According to B2GP-PLYP-D3(BJ)//ωB97X-D3(BJ), the gas-phase ion-pair formation e⁻ + SbHMe2 → SbHMe⁺ + CH3⁻ + e⁻ (remark: not checked against measurements) has a thermochemical threshold energy at 0 K of 10.43 eV.

At the PBE0-D3(BJ)//ωB97X-D3(BJ) level, the gas-phase ion-pair formation e⁻ + Mo(CO)5(PMe3) → Mo(CO)5⁻ + PMe3⁺ + e⁻ (remark: not checked against measurements) shows a thermochemical threshold energy at 0 K of 7.64 eV.

According to CCSD(T)//ωB97X-D3(BJ), the gas-phase dissociative ionization e⁻ + V(O)Me3 → VMe3 + O⁺ + 2 e⁻ (remark: not checked against measurements; some of this molecule's thresholds have a large triples correction) has a thermochemical threshold energy at 0 K of 20.64 eV.

At the r2SCAN-D4//ωB97X-D3(BJ) level, the gas-phase ion-pair dissociation e⁻ + TaFCl → TaCl⁺ + F⁻ + e⁻ (remark: not checked against measurements; a ground state's spin is unsure) shows a thermochemical threshold energy at 0 K of 10.86 eV.